When lattice diffusion of Mn in fcc Rh is calculated with PBEsol (remark: the same calculation in r2SCAN missed its lab check), the energy barrier for migration of the pair formed by Mn on a Rh site and a Rh vacancy is 1.88 eV.